First-principles data

tetragonal Ba2Ir3PtSn4 in P-4m2 | r2SCAN meta-GGA | 5s orbital population per Sn atom (occupied states) 1.5 | barycentre of the filled part of the Sn 5s band referenced to the Fermi energy -7.75 eV | 5p orbital population per Sn atom (occupied states) 2.8 | barycentre of the filled part of the Sn 5p band referenced to the Fermi energy -3.29 eV
Sc6PdZn5 in Cmmm | r2SCAN meta-GGA | 3d orbital population per Sc atom (occupied states) 2.1 | barycentre of the filled part of the Sc 3d band referenced to the Fermi energy -1.70 eV | 4d orbital population per Pd atom (occupied states) 9.3 | barycentre of the filled part of the Pd 4d band referenced to the Fermi energy -3.64 eV | 3d orbital population per Zn atom (occupied states) 9.9 | barycentre of the filled part of the Zn 3d band referenced to the Fermi energy -7.28 eV
cubic CaCu3Fe2Sb2O12 in Pn-3 | r²SCAN+U | 3d orbital population per Cu atom (occupied states) 9.2 | occupied Cu 3d band center relative to the valence band maximum -3.28 eV | 3d orbital population per Fe atom (occupied states) 5.6 | occupied Fe 3d band center relative to the valence band maximum -5.83 eV | 5s orbital population per Sb atom (occupied states) 0.7 | occupied Sb 5s band center relative to the valence band maximum -8.49 eV
monoclinic La2RhZn in P2/m | r2SCAN meta-GGA | 5d orbital population per La atom (occupied states) 2.4 | barycentre of the filled part of the La 5d band referenced to the Fermi energy -2.00 eV | 4f orbital population per La atom (occupied states) 0.2 | barycentre of the filled part of the La 4f band referenced to the Fermi energy -1.67 eV | 4d orbital population per Rh atom (occupied states) 8.4 | barycentre of the filled part of the Rh 4d band referenced to the Fermi energy -2.38 eV
K3La2PrO6 in C2/m | r2SCAN meta-GGA | 5d orbital population per Pr atom (occupied states) 1.3 | occupied Pr 5d band center relative to the valence band maximum -1.34 eV | 2p orbital population per O atom (occupied states) 4.9 | occupied O 2p band center relative to the valence band maximum -0.84 eV
tetragonal SrPdPtGa2 in P4/nmm | r2SCAN meta-GGA | 4d orbital population per Pd atom (occupied states) 9.4 | barycentre of the filled part of the Pd 4d band referenced to the Fermi energy -3.35 eV | 5d orbital population per Pt atom (occupied states) 9.1 | barycentre of the filled part of the Pt 5d band referenced to the Fermi energy -3.53 eV | 4s orbital population per Ga atom (occupied states) 1.3 | barycentre of the filled part of the Ga 4s band referenced to the Fermi energy -6.57 eV
orthorhombic CsRb2InSb2 in Ibam | r²SCAN+rVV10 | 5p orbital population per In atom (occupied states) 1.9 | 5s orbital population per Sb atom (occupied states) 1.7 | occupied Sb 5s band center relative to the valence band maximum -8.05 eV | 5p orbital population per Sb atom (occupied states) 4.2 | occupied Sb 5p band center relative to the valence band maximum -1.03 eV
tetragonal In2Ga2Ge in P4/mbm | r2SCAN meta-GGA | 5s orbital population per In atom (occupied states) 1.3 | barycentre of the filled part of the In 5s band referenced to the Fermi energy -4.10 eV | 5p orbital population per In atom (occupied states) 1.5 | barycentre of the filled part of the In 5p band referenced to the Fermi energy -3.93 eV | 4s orbital population per Ga atom (occupied states) 1.2 | barycentre of the filled part of the Ga 4s band referenced to the Fermi energy -5.69 eV
tetragonal GaTiTaO6 in P42nm | r2SCAN meta-GGA | 4s orbital population per Ga atom (occupied states) 0.5 | occupied Ga 4s band center relative to the valence band maximum -6.35 eV | 4p orbital population per Ga atom (occupied states) 0.7 | occupied Ga 4p band center relative to the valence band maximum -4.39 eV | 3d orbital population per Ti atom (occupied states) 1.9 | occupied Ti 3d band center relative to the valence band maximum -3.60 eV
Cs3RbAu4 in Pmmm | r2SCAN meta-GGA | 5p orbital population per Cs atom (occupied states) 6.0 | occupied Cs 5p band center relative to the valence band maximum -8.77 eV | 4p orbital population per Rb atom (occupied states) 6.0 | occupied Rb 4p band center relative to the valence band maximum -11.37 eV | 5d orbital population per Au atom (occupied states) 9.9 | occupied Au 5d band center relative to the valence band maximum -2.38 eV
Tl2AcNp3O12 in C2/m | r²SCAN+U | 6s orbital population per Tl atom (occupied states) 1.8 | occupied Tl 6s band center relative to the valence band maximum -2.69 eV | 6p orbital population per Tl atom (occupied states) 0.4 | occupied Tl 6p band center relative to the valence band maximum -2.53 eV | 6d orbital population per Ac atom (occupied states) 0.9 | occupied Ac 6d band center relative to the valence band maximum -2.86 eV
CsAgSeBr6 in P312 | r²SCAN+rVV10 | 5p orbital population per Cs atom (occupied states) 6.0 | occupied Cs 5p band center relative to the valence band maximum -7.55 eV | 4d orbital population per Ag atom (occupied states) 9.9 | occupied Ag 4d band center relative to the valence band maximum -1.94 eV | 4p orbital population per Se atom (occupied states) 3.2 | 4p orbital population per Br atom (occupied states) 5.4